Calculations on the bond scission of adsorbed SiBr3 that gives SiBr2* and Br* on molybdenum (321) with harmonic transition-state theory on rev-vdW-DF2 (remark: this method missed its lab check on barriers; a reactant or product has no intact minimum; further bonds break past the saddle) yield a log10 k_f(200 °C) in s⁻¹ of 12.1, a log10 k_f(300 °C) in s⁻¹ of 12.2 and a log10 k_f(400 °C) in s⁻¹ of 12.3.
Calculations on Ir(CH2CHCH2)* + H* → Ir* + CH3CHCH2* on Ir(111) with harmonic transition-state theory on rev-vdW-DF2 (remark: this method missed its lab check on barriers; the saddle is only one stage's, and another may be higher; DFT didn't follow the whole path) yield a log10 of the forward rate constant in s⁻¹ at 200 °C, per site at unit coverages of -5.5, a log10 of the forward rate constant in s⁻¹ at 300 °C, per site at unit coverages of -2.5, a log10 of the forward rate constant in s⁻¹ at 400 °C, per site at unit coverages of -0.4 and a lg(k_rev/s⁻¹) at 300 °C, site-normalised, unit coverages of 7.1.
With harmonic transition-state theory on rev-vdW-DF2, we obtain for the reaction CH3CH* → CH3* + CH* on Ru(0001) (remark: this method missed its lab check on barriers) a log10 k_f(200 °C) in s⁻¹ of 3.3, a log10 k_f(300 °C) in s⁻¹ of 5.0, a log10 k_f(400 °C) in s⁻¹ of 6.3 and a lg(k_rev/s⁻¹) at 300 °C, site-normalised, unit coverages of 0.3.
Calculations on the reaction TiI4* + SiH3* → TiI3* + SiH3I* on Si/Ti-terminated C54-TiSi2(131) (axes a < b < c) with harmonic transition-state theory on RPBE//rev-vdW-DF2 (remark: the saddle has no imaginary mode on a rigid slab) yield a log10 of the forward rate constant in s⁻¹ at 200 °C, per site at unit coverages of -0.2, a log10 of the forward rate constant in s⁻¹ at 300 °C, per site at unit coverages of 2.1, a log10 of the forward rate constant in s⁻¹ at 400 °C, per site at unit coverages of 3.7 and a lg(k_rev/s⁻¹) at 300 °C, site-normalised, unit coverages of 4.3.